Formula  Symmetry  Method  Remark  Atomic volume [Å^3/atom]
ZnCd4S3Se2  R3m  PET-OMAD-S (machine-learned potential)  -  25
SnIn5  Cmmm  MACE-MPA-0 (machine-learned potential)  doubtful: it relaxed to a cell whose proportions differ from the given one's by over 8%  27